| Compound | Space group | Case | Method | Remark | Result |
|---|---|---|---|---|---|
| H-covered Si(001)-2×1 | - | reaction Si3H8(g) + H* → SiH3* + Si2H6(g) (exchange with a surface group; the molecule's Si atom gives one of its own H atoms to the leaving group, and takes the surface's) at a surface Ge atom next to Si, 2.36 nm² cell | transition-state theory on HSE06-D3(BJ)//r²SCAN+rVV10 | not checked against measurements | log10 of the rate constant of crossing the barrier in s⁻¹ (from the adsorbed state, 800 °C) 4.6; log10 of the rate constant of crossing the barrier in s⁻¹ (from the adsorbed state, 1000 °C) 5.9 |
| Al(CH3)F2 adsorbed on Al-terminated γ-TiAl(110) | - | - | detailed balance with unit sticking on r²SCAN+rVV10//rev-vdW-DF2 | the same calculation in rev-vdW-DF2 missed its lab check on binding energies; the slab's lower magnetic state isn't used | log10 of the desorption rate constant in s⁻¹ (200 °C) -5.3; log10 of the desorption rate constant in s⁻¹ (300 °C) -1.4; log10 of the desorption rate constant in s⁻¹ (400 °C) 1.4 |
| P42/nmc-phase ZrO2 whose cation sites are 6.25% Sb and whose O sites are 1.56% vacant, the vacancies compensating the dopant | - | fully relaxed, single Zr30Sb2O63 SQS | PBEsol | the same calculation in r2SCAN+rVV10 missed its lab check | energy relative to the polar Pca21 phase 5.1 meV per formula unit |
| strontium-doped Hf0.5Zr0.5O2 in the polar Pca2_1 phase, Sr on 3.12% of cation sites with compensating V_O on 1.56% of O sites | - | fully relaxed, single Zr16Hf15SrO63 SQS | PBEsol | not checked against measurements | lattice constant a 5.253 Å; lattice constant b 5.040 Å; lattice constant c 5.080 Å |
| gas-phase dissociative electron attachment e⁻ + GaMe2(dmae) → GaMe2⁻ + dmae | - | dmae: 2-dimethylaminoethoxo | B2GP-PLYP-D3(BJ)//ωB97X-D3(BJ) | not checked against measurements | thermochemical threshold energy at 0 K 3.99 eV |
| Si | No. 227 | interstitial Cr atom at an intrinsic stacking fault (ISF) on (111), in the q = +1 charge state | r2SCAN | - | Bader charge of Cr (on the lowest site in the fault) 0.80 e; distance from Cr to its nearest atom (on the lowest site in the fault) 2.589 Å; Bader charge of Cr (far from the fault) 0.76 e; distance from Cr to its nearest atom (far from the fault) 2.471 Å |
| reaction Ir(EtCp)(chd)(g) + 3/2 HCHO(g) → Ir(s) + C6H6(g) + 7/2 C2H4(g) + 3/2 CO(g) | - | chd: 1,3-cyclohexadiene | rev-vdW-DF2 | this method missed its lab check, putting depositions too far uphill | electronic reaction energy 1.03 eV; reaction free energy with each gas at 1 bar (200 °C) -1.97 eV; reaction free energy with each gas at 1 bar (300 °C) -2.54 eV; reaction free energy with each gas at 1 bar (400 °C) -3.11 eV |
| 3L-WS2 in the AbA/BcB/CaC configuration | - | stacking listed bottom to top, anions in uppercase, symmetric dual-gate doping, electronic temperature 300 K, fixed atomic positions | LDA | not checked against measurements | share of the carriers on layer 1 from the bottom with 1×10¹³ electrons per cm² 0.42; share of the carriers on layer 2 from the bottom with 1×10¹³ electrons per cm² 0.42; share of the carriers on layer 3 from the bottom with 1×10¹³ electrons per cm² 0.17; share of the carriers on layer 1 from the bottom with 3×10¹³ electrons per cm² 0.41; share of the carriers on layer 2 from the bottom with 3×10¹³ electrons per cm² 0.39; share of the carriers on layer 3 from the bottom with 3×10¹³ electrons per cm² 0.21 |